SevenNet-0 (machine-learned potential) predicts that the (101) surface of Ti4NbGa3 (I4/mcm) (4.5 Å film) has a surface energy of 1.58 J/m². HLE16 gives the neutral fluorine self-interstitial (F_i) in ruthenium gallium fluoride (RuGaF6) (R-3) (supercell of 32 atoms) a calculated gap between filled and empty levels of 0.049 eV. vdW-DF predicts that magnesium mercury zinc sulfide (Mg2HgZn5S8) (P3m1) has a calculated widest gap near the Fermi level of 1.315 eV and a calculated gap between filled and empty levels of 1.315 eV. MS-PBEl predicts that the (010) surface of Sc3AsTe3 (P21/m) (9.9 Å film) (remark: doubtful: it includes the strain energy of another functional's geometry) has a surface energy of 0.62 J/m².